When Rh2ThSi2 (space group I4/mmm, tetragonal) (+1.2% biaxial strain parallel to (100)) is calculated with DFT (PBEsol), the mean atomic volume is 17 A^3/atom.
When NiCoPt2 (space group P2/m, monoclinic) is calculated with EAM (force field), the mean atomic volume is 13 A^3/atom.